Calculated properties

LaYO3 (P21/m) (at 600 K) was studied in DFT (r2SCAN), where its lattice thermal conductivity (a) equals 2.2 W/(m K), its lattice thermal conductivity (b) equals 3.6 W/(m K) and its lattice thermal conductivity (c) equals 3.0 W/(m K).
I₂O₇Ti (Cmc2₁, orthorhombic) (evaluated at temperature T = 300 K) was studied in r2SCAN+rVV10, where its lattice thermal conductivity (a) equals 2.5 W/(m K), its lattice thermal conductivity (b) equals 3.4 W/(m K) and its lattice thermal conductivity (c) equals 3.6 W/(m K).
In the lab, WSe2 (phase not stated) shows a thermal conductivity of 0.05 W/(m K) (along c, record low value, not typical of bulk crystal). Within r2SCAN+rVV10, WSe2 (P63mc) (at 300 K) is found to have a lattice thermal conductivity of 38 W/(m K), an isotopically pure lattice thermal conductivity of 41 W/(m K), a lattice thermal conductivity in 100 nm grains of 15 W/(m K), a lattice thermal diffusivity of 21 mm²/s, an isochoric heat capacity of 1.84 MJ/(m³ K) and a heat capacity weighted anharmonic linewidth percent of frequency of 0.22.
Within DFT (r2SCAN), Ru2ZrSn (Fm-3m) (at 300 K) is found to have a lattice thermal conductivity of 27 W/(m K), an isotopically pure lattice thermal conductivity of 37 W/(m K), a lattice thermal conductivity in 100 nm grains of 18 W/(m K), a lattice thermal diffusivity of 12 mm²/s, an isochoric heat capacity of 2.34 MJ/(m³ K) and a heat capacity weighted anharmonic linewidth percent of frequency of 0.22.
Within r2SCAN+rVV10, BaS₅Sn₂ (Pccn, orthorhombic) (evaluated at temperature T = 600 K) is found to have a lattice thermal conductivity (a) of 1.4 W/(m K), a lattice thermal conductivity (b) of 0.92 W/(m K) and a lattice thermal conductivity (c) of 0.50 W/(m K).
Within DFT (r2SCAN), Gd₂S₅Sn (Pbam, orthorhombic) (evaluated at temperature T = 300 K) is found to have a lattice thermal conductivity (a) of 2.4 W/(m K), a lattice thermal conductivity (b) of 3.2 W/(m K) and a lattice thermal conductivity (c) of 4.5 W/(m K).
Within DFT (r2SCAN), Zn2MnPd2O8 (C2/m) (at 300 K) is found to have a lattice thermal conductivity (a) of 7.1 W/(m K), a lattice thermal conductivity (b) of 14 W/(m K) and a lattice thermal conductivity (c) of 14 W/(m K).
Within DFT (r2SCAN), CrLaS₃ (Pnma, orthorhombic) (evaluated at temperature T = 600 K) is found to have a lattice thermal conductivity (a) of 1.7 W/(m K), a lattice thermal conductivity (b) of 3.8 W/(m K) and a lattice thermal conductivity (c) of 1.9 W/(m K).
HgS₄Zn₃ (Pmn2₁, orthorhombic) (evaluated at temperature T = 300 K) was studied in DFT (r2SCAN), where its lattice thermal conductivity (a) equals 4.6 W/(m K), its lattice thermal conductivity (b) equals 3.7 W/(m K) and its lattice thermal conductivity (c) equals 4.4 W/(m K).
MgSb2Se4 (C2/m) (at 600 K) was studied in r2SCAN+rVV10, where its lattice thermal conductivity (b) equals 1.9 W/(m K).
Within r2SCAN+U, CoCrMnO₄ (P4₁22, tetragonal) (evaluated at temperature T = 600 K) is found to have a lattice thermal conductivity of 7.6 W/(m K), an isotopically pure lattice thermal conductivity of 7.6 W/(m K), a lattice thermal conductivity in 100 nm grains of 5.1 W/(m K), a lattice thermal diffusivity of 2.1 mm²/s, an isochoric heat capacity of 3.62 MJ/(m³ K) and a heat capacity weighted anharmonic linewidth percent of frequency of 3.1.
F₆RhRu (R3̄, rhombohedral) (evaluated at temperature T = 300 K) was studied in DFT (r2SCAN), where its lattice thermal conductivity equals 21 W/(m K), its isotopically pure lattice thermal conductivity equals 21 W/(m K), its lattice thermal conductivity in 100 nm grains equals 13 W/(m K), its lattice thermal diffusivity equals 7.4 mm²/s, its isochoric heat capacity equals 2.78 MJ/(m³ K) and its heat capacity weighted anharmonic linewidth percent of frequency equals 1.8.
Cs₂O₁₃P₃Sb₃ (P1̄, triclinic) (evaluated at temperature T = 300 K) was studied in DFT (r2SCAN), where its lattice thermal conductivity equals 0.59 W/(m K), its isotopically pure lattice thermal conductivity equals 0.59 W/(m K), its lattice thermal conductivity in 100 nm grains equals 0.57 W/(m K), its lattice thermal diffusivity equals 0.35 mm²/s, its isochoric heat capacity equals 1.68 MJ/(m³ K) and its heat capacity weighted anharmonic linewidth percent of frequency equals 5.9.
Pb3O4 (P42/mbc) (at 300 K) was studied in DFT (r2SCAN), where its lattice thermal conductivity (a) equals 1.4 W/(m K), its lattice thermal conductivity (b) equals 1.4 W/(m K) and its lattice thermal conductivity (c) equals 2.1 W/(m K).
Within r2SCAN+U, Fe₃O₈Sr₂Y (P4/mmm, tetragonal) (evaluated at temperature T = 300 K) is found to have a lattice thermal conductivity (a) of 5.1 W/(m K), a lattice thermal conductivity (b) of 5.1 W/(m K) and a lattice thermal conductivity (c) of 3.2 W/(m K).
Within DFT (r2SCAN), trichromium dicarbide (Pnma, orthorhombic) (evaluated at temperature T = 600 K) (remark: metallic, and in good metals electrons carry most of the heat; the lattice part leaves out scattering by electrons, so may be too high) is found to have a lattice thermal conductivity of 7.5 W/(m K), an isotopically pure lattice thermal conductivity of 7.5 W/(m K), a lattice thermal conductivity in 100 nm grains of 6.2 W/(m K), a lattice thermal diffusivity of 1.7 mm²/s, an isochoric heat capacity of 4.30 MJ/(m³ K) and a heat capacity weighted anharmonic linewidth percent of frequency of 2.2.